Q: What does LAK on r²SCAN geometries give for F-43m ZnSe with [Ga_Zn] = 1.4×10²¹ cm⁻³ (6.25% of Zn sites) (periodic neutral impurities, r2SCAN lattice of the undoped host, spin-orbit coupling neglected) (remark: not checked against measurements; its carriers are neither clearly free nor bound)?
A: The mean energy of the minority-spin Ga s level in the conduction band (above the valence band edge) is 2.98 eV, the bottom of the minority-spin Ga s level in the conduction band (above the valence band edge) is 2.77 eV, the top of the minority-spin Ga s level in the conduction band (above the valence band edge) is 3.06 eV, the filling of the minority-spin Ga s level in the conduction band is 0.0 % and the share on Ga of the minority-spin Ga s level in the conduction band is 37 %.